Computed values

Formula; Space group; Functional; v_L (polycrystal) [km/s]; Speed of sound (shear waves, polycrystal) [km/s]; θ_D from elastic constants [K]
strontium calcium silver antimonide SrCaAgSb; F-43m; PET-OMAD-S (machine-learned potential); 3.606; 2.091; 228.2